First-principles data

3C-GaP, Cd_{Ga}-Cd_{Ga} pair; r2SCAN; pairing energy (positive = bound) for Cd_{Ga}^{1-} + Cd_{Ga}^{1-} ⇌ (Cd_{Ga}–Cd_{Ga})^{2-} -0.37 eV
Ge-I, N_{Ge}-As_{Ge} pair; HSE06; pairing energy (positive = bound) for p-type limit, E_F = E_v 0.49 eV; pairing energy (positive = bound) for E_F = E_v + E_g/2 1.17 eV; pairing energy (positive = bound) for n-type limit, E_F = E_c 1.17 eV; pairing energy (positive = bound) for neutral pair from neutral constituents 1.54 eV
zircon-type HfSiO4, La_{Hf}-F_{O} pair; r2SCAN; pairing energy (positive = bound) for F_{O}^{1+} + La_{Hf}^{0} ⇌ (F_{O}–La_{Hf})^{1+} 0.41 eV; pairing energy (positive = bound) for F_{O}^{1+} + La_{Hf}^{1-} ⇌ (F_{O}–La_{Hf})^{0} 0.66 eV
β-Si3N4, Si_{N}-C_{N} pair; r2SCAN (remark: the host may rearrange around C_N–Si_N(+2)); pairing energy (positive = bound) for C_{N}^{1+} + Si_{N}^{1+} ⇌ (C_{N}–Si_{N})^{2+} 1.08 eV